Calculated properties

compound, space group, theory, formation energy [eV/atom]
Nb4W2CoCu, R-3m, MACE-MPA-0 (machine-learned potential), 0.08
InAlAsSb, Pmmn, MACE-MPA-0 (machine-learned potential), 0.02